1. Pb3PoS2 in R-3m, no. 166: r2SCAN+rVV10 mass density 8.34 g/cc, crystal binding energy relative to isolated atoms 3.45 eV per atom
2. intermetallic FeNi3Al2 in P-3m1, no. 164: r²SCAN E_form -0.5 eV per atom
3. vanadium molybdenum oxide V2MoO5 in Cc, no. 9: r2SCAN+U magnetic moment per atom 0.1 μ_B/atom
4. magnesium aluminum oxide MgAl2O4 in R3m, no. 160: r²SCAN shear modulus of elasticity 75 GPa, Young's modulus (Y) 199 GPa; vs observed: MgAl2O4 (Fd-3m): shear modulus = 108 GPa; MgAl2O4 (spinel, Fd-3m): Young's modulus = 238 GPa (ceramic, 5% porosity)